Computed values

formula, space group, case, method, result
InGa₂BAs₄, Cm, -, hybrid DFT (HSE06), computed band gap 0.58 eV
H2Hg2O3, P-3m1, -, vdW-DF-cx, bulk modulus 63 GPa
MgZn₅O₆, P31m, -, DFT (r2SCAN), directionally averaged lattice thermal conductivity κL at 300 K 27.45 W m⁻¹ K⁻¹; lattice thermal conductivity perpendicular to the c axis at 300 K 26.02 W m⁻¹ K⁻¹; lattice thermal conductivity in the c direction at 300 K 30.31 W m⁻¹ K⁻¹; Tr(κL)/3 at 300 K with zero isotopic mass variance 29.68 W m⁻¹ K⁻¹
Hf₂ReS₃Te₃, P3m1, -, r2SCAN+rVV10, ΔEf -0.91 eV per atom
CaMnF₆, R3̄m, on the lattice of SrMnF6, vdW-DF-C09, computed band gap 2.11 eV
W₂RuPt, P4/mmm, -, TPSS, density of states within about 0.2 eV of the Fermi energy 0.512 states/eV per atom; avg. Fermi velocity vF 6.106 10⁵ m/s
GaAlInB₂N₅, Cm, -, MACE-MPA-0 (machine-learned potential), bulk modulus 199 GPa
Li₂CaZnSb₂, P4̄m2, -, DFT (r2SCAN), ΔEf -0.64 eV per atom
CsSrInI6, P312, -, DFT (LDA), computed band gap 1.71 eV
SnGe₈Pb₃, Pmm2, -, DFT (r2SCAN), density of states within about 0.4 eV of the Fermi energy 0.141 states/eV per atom
MgSc₂Pt₂, Immm, -, DFT (r2SCAN), ΔEf -1.08 eV per atom
Mn₃FeNi₂, P4/mmm, -, DFT-PBEsol, density of states within about 0.4 eV of the Fermi energy 1.012 states/eV per atom; spin polarization near the Fermi level 13.11 %; maximum local spin moment 3.390 Bohr magnetons